Computed values

## orthorhombic PbSiY<sub>2</sub> (Amm2)
DFT-HSE06 results
calculated E<sub>gap</sub>: 0.00 eV

## Ru2CoNiAl4 (P4mm)
DFT-HSE06 results
elastic stiffness constant C<sub>33</sub>: 371.0 GPa
elastic stiffness constant C<sub>44</sub>: 122.8 GPa
isotropic Poisson ratio (VRH): 0.239
longitudinal wave velocity of the polycrystalline aggregate: 7.136 km s⁻¹
transverse sound velocity v<sub>t</sub> of the polycrystalline aggregate: 4.179 km s⁻¹
elastic-constant Debye temperature T<sub>D</sub>: 596.3 K